First-principles data

B2PAs (I-42d), (110) surface, 9.8 Å film; PET-OMat-S (machine-learned potential); surface energy: 1.67 J/m²
ZnRh$_2$Ta(100) slab (I4/mmm), 6.1 Å thick layer; HISS+SOC (remark: doubtful: it includes the strain energy of another functional's geometry); surface energy: 2.74 J/m²
AgZr$_4$(110) slab (I4/m), 5.0 Å thick layer; DFT (LDA) (remark: doubtful: it includes the strain energy of another functional's geometry); surface energy: 2.30 J/m²
AlAu$_2$Zr(110) slab (Fm$\bar{3}$m), 4.6 Å thick layer; EAM (force field); surface energy: 1.00 J/m²
PbRhZrLi(110) slab (F$\bar{4}$3m), 9.2 Å thick layer; DFT (r2SCAN); surface energy: 1.44 J/m²
W$_3$Ta(010) slab (Immm), 4.5 Å thick layer; r2SCAN+rVV10 (remark: doubtful: it includes the strain energy of another functional's geometry); surface energy: 3.56 J/m²
InCaCsBr$_6$(11$\bar{2}$0) slab (P312), 3.6 Å thick layer; DFT-PBEsol; surface energy: 0.13 J/m²
Ba2Sr8Mg (C2/m), (001) surface, 8.7 Å film; PET-OMat-S (machine-learned potential); surface energy: 0.37 J/m²
B$_3$N$_2$P(100) slab (I$\bar{4}$m2), 8.3 Å thick layer; DFT-PBEsol; surface energy: 1.30 J/m²
Mn$_2$BaPAs(100) slab (I4mm), 3.8 Å thick layer; MACE-MPA-0 (machine-learned potential); surface energy: 1.06 J/m²
niobium subcarbide(11$\bar{2}$0) slab (P$\bar{3}$m1), 7.8 Å thick layer; DFT (LDA) (remark: doubtful: it includes the strain energy of another functional's geometry); surface energy: 3.38 J/m²
RhKSe$_2$(11$\bar{2}$0) slab (R3m), 9.6 Å thick layer; mBEEF (remark: doubtful: it includes the strain energy of another functional's geometry); surface energy: 0.59 J/m²
Ru$_2$V$_3$(110) slab (P4/mmm), 6.3 Å thick layer; DFT (r2SCAN); surface energy: 2.79 J/m²
RhLiNa$_2$H$_6$(110) slab (Fm$\bar{3}$m), 10.2 Å thick layer; DFT (LDA) (remark: doubtful: it includes the strain energy of another functional's geometry); surface energy: 0.62 J/m²
RbLi2BiCl6 (R-3), (11-20) surface, 9.9 Å film; BLYP+D3(BJ) (remark: doubtful: it includes the strain energy of another functional's geometry); surface energy: 0.40 J/m²
Al$_2$Y$_6$C(111) slab (Fm$\bar{3}$m), 16.6 Å thick layer; r2SCAN+SOC (remark: doubtful: it includes the strain energy of another functional's geometry); surface energy: 1.07 J/m²